DFT results

[PBEsol] NiPdGe₂ (space group Pmn2₁), (100)-oriented surface, 3.5 Å slab: surface energy = 1.3 J/m²
[PBE] tetragonal rutile vanadium(IV) oxide, (100)-oriented surface, 11.5 Å slab: surface energy = 0.4 J/m²
[SevenNet-0+D3(BJ) (machine-learned potential)] ditantalum pentoxide (space group Cmmm), (110)-oriented surface, 3.7 Å slab: surface energy = 0.8 J/m²
[r2SCAN] NaO3Br (space group P213), (001) surface, 6.7 Å film: surface energy = 0.2 J/m²
[vdW-DF-C09] cuprite red copper oxide, (111)-oriented surface, 7.5 Å slab (remark: doubtful: it includes the strain energy of another functional's geometry): surface energy = 1.2 J/m²
[SevenNet-l3i5 (machine-learned potential)] niobium monophosphide (space group P6̄m2), (112̄0)-oriented surface, 11.5 Å slab: surface energy = 2.1 J/m²
[PBEsol] Cu₃Ag₂Ni (space group C2/m), (100)-oriented surface, 8.0 Å slab: surface energy = 1.5 J/m²
[PBEsol] AgCd (space group Pm-3m), (110) surface, 7.0 Å film: surface energy = 0.9 J/m²